Calculations on an O atom (bonded to 2 In and 1 Ga; 3.14 Å from the defect) at an O vacancy holding one H (charge +1; as H on metal; the missing O was bonded to 1 In, 1 Ga and 1 Zn; nearest metals Zn at 2.0 Å, Ga at 2.0 Å, In at 2.5 Å, Ga at 2.7 Å and Ga at 3.1 Å) in amorphous InGaZnO4 with HSE06 on r2SCAN geometries (remark: such values missed their lab check; a learned potential made the glass) yield a C_Q (e²qQ/h) of ¹⁷O of 5.88 MHz.